Calculated properties

| crystal | symmetry | case | theory | remark | result |
|---|---|---|---|---|---|
| calcia (CaO) | - | Sc substitutional on Ca, with 12.5% scandium | WC | doubtful | total spin moment per cell 0.154 μ_B; maximum atom-resolved spin moment 0.035 μ_B |
| MnCo7 | Fm-3m, #225 | neutral Co on the Mn site, 32-atom supercell, Co-rich conditions | PET-OMat-S (machine-learned potential) | - | E_f 0.14 eV |
| Ta2GeO6 | Cc, #9 | Sn substitutional on Ge, 1/4 substitution | DD-r²SCANH | - | calculated max. energy gap near EF 3.789 eV; calculated energy gap between occupied and unoccupied states 3.789 eV |
| MgHfPtPd | F-43m, #216 | (1 1 0) surface plane, 4.6 Å thick layer | HISS | - | D(E) averaged from about 0.2 eV below to about 0.2 eV above EF 0.483 states/eV per atom |